Simulation summary

rhombohedral Ni2Ir2Ru3 (R-3m, #166) (+2% biaxial strain in the (10-10) plane) was studied in r2SCAN (remark: doubtful), where its strain energy equals 18.88 meV per atom.
antifluorite Mg2C (-2.25% biaxial strain in the (001) plane) was studied in optB88-vdW, where its calculated smallest direct gap equals 1.871 eV.
Within EAM (force field), orthorhombic Ni3Pt2Co3Fe8 (Amm2, #38) (-0.8% biaxial strain in the (100) plane) is found to have a strain energy of 1.187 meV per atom and an avg. in-plane stress (+ = tension) of -2.057 GPa.
Within LDA, tetragonal Ni9Co2Cr (P4/mmm, #123) is found to have a V/N of 10.1 A^3/atom.
Within MS1, Y3ScO6 (R3) (remark: doubtful: it includes the strain energy of another functional's geometry) is found to have a ΔEf of -3.71 eV atom⁻¹.
cubic TiSc3O (Pm-3m, #221) (on the lattice of Sc3SnO) was studied in HSE06 (remark: doubtful: differences from other cells or methods may come from unequal k-meshes, smearings or other settings), where its max. atomic spin moment ms equals 1.785 μB.
Ac2O3 (P-3m1) (-2% biaxial strain in the (0001) plane) was studied in OFR2, where its hole effective mass (harmonic mean over directions) equals 1.166 m0, its strain energy equals 10.39 meV per atom and its avg. in-plane stress (+ = tension) equals -4.626 GPa.
Within PBEsol, orthorhombic Al6RuCu5 (Cmmm, #65) is found to have a K0 of 147 GPa.
Within PBEsol, monoclinic AlYSc2N4 (Cm, #8) (remark: doubtful: it relaxed to a cell whose proportions differ from the given one's by over 8%) is found to have an electron effective mass of 0.28 m0.
Within MACE-MPA-0 (machine-learned potential), tetragonal SiGe7 (P-4m2, #115) (+1.5% uniaxial strain along [001]) is found to have a strain energy of 1.313 meV per atom and a uniaxial stress σ (positive in tension) of 1.251 GPa.
Within HLE17, InAl5P2As4 (P3m1) is found to have a hole effective mass (harmonic mean over directions) of 0.334 m0 and an optical transition energy (median) of 5.077 eV.
tetragonal AlZnIr2 (P4/mmm, #123) was studied in r2SCAN, where its V/N equals 13.5 A^3/atom.
monoclinic InAu2SeS2 (Cc, #9) (on the lattice of Cu2InSeS2) was studied in r2SCAN, where its DOS near EF (about ±0.4 eV) equals 0.392 states/eV per atom.
tetragonal PdMoTiHf (P4mm, #99) was studied in LDA (remark: doubtful: it includes the strain energy of another functional's geometry), where its ΔEf equals -0.43 eV atom⁻¹.
rhombohedral SnCdO3 (R-3c, #167) (+1% biaxial strain in the (0001) plane) was studied in DD-r²SCANH, where its energy at which optical absorption first reaches 10 per micrometre equals 4.175 eV, its R at 589 nm equals 11.11 %, its real part of the complex refractive index at 589 nm equals 2.000, its k (589 nm) equals 0.000, its real part of the complex refractive index at 193 nm equals 2.145 and its k (193 nm) equals 0.411.
In2Au4SbBi (Cccm) was studied in HSE06 (remark: doubtful: it includes the strain energy of another functional's geometry), where its E − E(Fmmm ordering) equals 17.61 meV per atom.